Computed values

[binary-encounter-Bethe (BEB) theory on Hartree-Fock orbitals with an ωB97M-V threshold] gaseous Si(CH2Ph)(OMe)3, name: (benzyl)trimethoxysilane (remark: this method missed its lab check): maximum total ionisation cross section by electron impact = 29.5 Å²
[hybrid DFT (HSE06)] amorphous SiO2 on an amorphous InGaZnO4 substrate (structural model 2), added Cl atom (bonded to 2 Zn at 2.28 to 2.51 Å with an angle of 106°; 3.7 Å into the amorphous InGaZnO4 from the interface) at an O vacancy with added 2 Cl (charge 0; 1.9 Å into the amorphous InGaZnO4 from the interface) in a stack (remark: one small model of the interface; includes a wider rearrangement of the stack): net charge on Cl from ground-state IAO population analysis = -0.51 e
[r2SCAN+rVV10] clean monoclinic ZrO2(-111) slab, C atom (bonded to 2 H and 2 C; one of 2 alike) of intact adsorbed BuSH, coverage 0.75 per nm² (remark: at best metastable, as a reacted form is lower): interatomic distance between bonded C and H atoms = 1.10 Å, r(C-C) = 1.52 Å, vertical offset Δz from the highest non-H atom of the pre-adsorption surface = 2.6 Å
[r2SCAN ΔSCF] rutile GeO2, As_Ge–As_Ge complex, charge 0, atom: As with 6 O at 1.77 to 1.89 Å, part of the defect (remark: such values missed their lab check): As 3d core-level binding energy shift relative to substitutional As on the Ge site in charge state +1 = -0.89 eV, initial-state contribution to the As 3d core-level shift relative to substitutional As on the Ge site in charge state +1 = -0.66 eV, core-hole screening contribution to the As 3d binding-energy shift with respect to substitutional As_Ge with charge +1 = -0.23 eV
[r2SCAN+rVV10] tetragonal P42/nmc ZrO2 with Ge and Sn substituting 3.12% and 3.12% of the cations, respectively, stress-free, one quasi-random Zr30GeSnO64 cell (remark: this method missed its lab check): energy referenced to the polar Pca21 structure = -2.3 meV per formula unit
[DFT (r2SCAN)] Ru (P63/mmc), Cl-H complex (off-center substitutional Cl at the Ru site, interstitial H), 96-site supercell (remark: not checked against measurements; may include binding to the vacancy beside Cl): binding energy of the lowest-energy configuration found (positive = attractive) = 0.326 eV
[ωB97X-D3(BJ)] precursor complex in the gas-phase ligand metathesis of ReF6 with Al(C2H5)3 giving Re(C2H5)F5 and Al(C2H5)2F, doublet: Re–F distance (bond broken in the reaction) = 1.88 Å, Mayer bond index of the Re-F bond that the reaction cleaves = 0.82, Al–C distance (bond broken in the reaction) = 1.97 Å, Mayer bond index of the Al-C bond that the reaction cleaves = 1.02, separation of the rhenium and carbon atoms between which the reaction forms a bond = 4.13 Å, Re–C Mayer BO (bond made in the reaction) = 0.00
[HSE06 on r2SCAN+rVV10 geometries] 6-layer stack of MoS2 in AbA BcB AbA BcB CaC BcB stacking, sites lettered from the bottom, anions in capitals (remark: not checked against measurements): calculated bandgap energy = 1.47 eV
[a collision-limit estimate on ωB97M-V//PBE0-D3(BJ)] gas-phase reaction Hf(nPr)(OMe)3 → Hf(OMe)3 + nPr (remark: not checked against measurements): log10 k∞ (s⁻¹), upper bound, 200 °C = -13.4, log10 k∞ (s⁻¹), upper bound, 300 °C = -7.4, log10 k∞ (s⁻¹), upper bound, 400 °C = -3.3
[hybrid DFT (HSE06)] an O vacancy near the interface of Si2N2O on Si(001), 4.0 Å into the amorphous Si2N2O from interface 1, at a site bonded to 2 Si (remark: one site in one model; this method missed its lab check): effective correlation energy U (negative for negative-U behavior), charge state +1 = -1.48 eV
[PBEsol on HSE06 geometries] AlN, Li_Al–Mg_Al complex, charge 0, spin 3/2, about Cs symmetry, nucleus: Al with 4 N at 1.87 to 1.89 Å, 3.74 Å from the atom with the most spin, mean of 2 alike: ²⁷Al nuclear quadrupole coupling constant (NQCC) = 3.16 MHz, N↑ − N↓ in the atom's Voronoi cell = 0.000 electrons
[DFT (r2SCAN)] amorphous In-Ga-Zn oxide (In:Ga:Zn = 10:1:1), In atom (neighbours O at 2.09, 2.11, 2.19, 2.25, 2.26 and 2.37 Å; nearest metal Zn at 3.05 Å; 3.0 Å from the defect) at interstitial H (charge +1; as a hydroxyl; nearest metals Zn at 2.5 Å, In at 2.8 Å, In at 2.9 Å, In at 2.9 Å and In at 3.0 Å) (remark: such values missed their lab check, which had only other elements; a learned potential made the glass): ¹¹⁵In quadrupole coupling C_Q (eQV_zz/h) = -158 MHz, quadrupole asymmetry parameter η = 0.52